Simulation summary

r²SCAN+rVV10 predicts that C15H24CrN3 (space group R3) has a hole eff. mass (c direction) of 18 mₑ.
r²SCAN+rVV10 predicts that CsK2Na3Br6 (space group C2/m) has a hole effective mass at 2° from the c axis of 1.1 mₑ, a b-axis hole mass m_h,b of 4.0 mₑ and a hole effective mass m_h* at 2° from the (100) normal of 10 mₑ.
r²SCAN+U predicts that Mn2Si(P2O7)2 (space group C2/c) has a b-axis hole mass m_h,b of 7.8 mₑ and an effective hole mass parallel to a of 19 mₑ.
r²SCAN+U gives KFeCr2O8 (space group C2/m) a b-axis hole mass m_h,b of 2.1 mₑ, an effective hole mass along a direction 8° from the a axis of 4.1 mₑ and an effective mass of holes at 8° to the ab-plane normal of 32 mₑ.
DFT (r2SCAN) predicts that EuGaTeO6 (space group P-31c) has an effective mass of holes in the a–b plane of 4.8 mₑ and a hole eff. mass (c direction) of 4.2 mₑ.
r²SCAN+rVV10 predicts that CaAlCl5 (space group C2/c) has an effective hole mass along a direction 11° from the a axis of 6.2 mₑ, a b-axis hole mass m_h,b of 11 mₑ and an effective mass of holes at 11° to the ab-plane normal of 27 mₑ.
r²SCAN+rVV10 predicts that CsLi2I3 (space group P-4m2) has an effective mass of holes in the a–b plane of 2.0 mₑ and a hole eff. mass (c direction) of 25 mₑ.
r²SCAN+U gives Sr3CoO5 (space group I4/mcm) an effective mass of holes in the a–b plane of 1.6 mₑ and a hole eff. mass (c direction) of 15 mₑ.